First-principles data

[DFT-PBE] Al2 Co1 Ni1 (P4/mmm), in the RhCoAl₂ lattice: ⟨dNN⟩ = 2.530 Å, mean Ni-site bond distance (CN = 14) = 2.718 Å
[DFT (r2SCAN)] Lu1 O8 Ta2 Y1 (C2), uniaxial [010] strain of +3%, laterally clamped: ⟨dNN⟩ = 1.963 Å, smallest first-neighbour distance of tantalum = 1.869 Å, longest Ta–X distance (X = first-shell neighbor) = 1.951 Å
[DFT-PBE] Cu1 Ni1 (R3̄m), in the PtCu lattice: ⟨dNN⟩ = 2.677 Å, mean Ni-site bond distance (CN = 12) = 2.709 Å
[DFT-PBEsol] Hf1 Se4 V1, nanosheet, biaxial in-plane strain ε = +4%: ⟨dNN⟩ = 2.561 Å, thickness excluding van der Waals radii = 3.090 Å, smallest first-neighbour distance of hafnium = 2.648 Å, longest Hf–X distance (X = first-shell neighbor) = 2.660 Å
[DFT-PBEsol] Cd1 Pd2 Pt1 (C2/m), (100) plane strained biaxially by +2.25%, remaining dimensions unchanged: ⟨dNN⟩ = 2.785 Å, smallest first-neighbour distance of platinum = 2.774 Å, longest Pt–X distance (X = first-shell neighbor) = 2.897 Å
[DFT-PBE] Ni5 Te8 (P3̄m1), (112̄0) plane strained biaxially by +1.6%, remaining dimensions unchanged: ⟨dNN⟩ = 2.628 Å, smallest first-neighbour distance of tellurium = 2.613 Å, longest Te–X distance (X = first-shell neighbor) = 2.690 Å
[DFT (r2SCAN)] Al5 Cu1 Pt1 (Cm), in the NiCuAl₅ lattice: ⟨dNN⟩ = 2.545 Å, mean Pt-site bond distance (CN = 11) = 2.646 Å
[DFT-PBEsol] Li2 Sc1 (I4/mmm), in the ScAg₂ lattice: ⟨dNN⟩ = 2.803 Å, mean Li-site bond distance (CN = 10) = 2.882 Å
[DFT-PBEsol] Pb4S3Se (R-3m), -3% biaxial strain in the (0001) plane, other dimensions held: ⟨dNN⟩ = 2.904 Å, smallest first-neighbour distance of selenium = 2.974 Å, longest Se–X distance (X = first-shell neighbor) = 2.974 Å
[DFT-PBEsol] Br1 In1, nanosheet: ⟨dNN⟩ = 2.967 Å, thickness excluding van der Waals radii = 3.465 Å, cell parameter a = 4.495 Å, mean Br-site bond distance (CN = 5) = 3.167 Å
[rVV10] Pb2 S1 Se1 (P4/nmm), +2.25% [100]/[001] shear strain: ⟨dNN⟩ = 3.021 Å, longest S–X distance (X = first-shell neighbor) = 3.082 Å
[DFT-PBE] Ge1 Hg4 S6 (Cc), (001) plane strained biaxially by +1.5%, remaining dimensions unchanged: ⟨dNN⟩ = 2.421 Å, smallest first-neighbour distance of germanium = 2.218 Å, longest Ge–X distance (X = first-shell neighbor) = 2.257 Å
[DFT-PBEsol] Ge1 O8 Sn3 (C2/m), in the HfSn₃O₈ lattice: ⟨dNN⟩ = 2.014 Å, mean Ge-site bond distance (CN = 6) = 1.974 Å
[DFT-PBEsol] P1 W1 (P6̄m2), in the NbP lattice: ⟨dNN⟩ = 2.523 Å, mean W-site bond distance (CN = 6) = 2.523 Å
[DFT-PBE] Ga1 N2 Sc1 (P3m1), in the GaAlN₂ lattice: ⟨dNN⟩ = 1.904 Å, mean Sc-site bond distance (CN = 4) = 1.977 Å
[DFT (LDA)] Sc2 Se2 Te1, nanosheet, in the Ga₂Se₂Te lattice: ⟨dNN⟩ = 2.616 Å, thickness excluding van der Waals radii = 6.684 Å, mean Sc-site bond distance (CN = 3) = 2.538 Å